- orthorhombic-I ZrO2: DFT-PBEsol mean electronic dielectric constant ε_∞ 5.562, zero-frequency electronic refractive index (directional average) 2.358; vs expt.: ZrO2 (phase not stated): electronic permittivity 4.84, refractive index 2.13
- rhombohedral Cs2K2BeSb2 in R-3m, no. 166: DFT-PBEsol (remark: doubtful) mean electronic dielectric constant ε_∞ 5.102, isotropic average of the lattice thermal conductivity tensor at 300 K 0.477 W/m·K, in-plane (⊥ c) lattice thermal conductivity at 300 K 0.483 W/m·K, c-axis lattice thermal conductivity at 300 K 0.464 W/m·K, directionally averaged lattice thermal conductivity at 300 K without isotope scattering 0.477 W/m·K, zero-frequency electronic refractive index (directional average) 2.259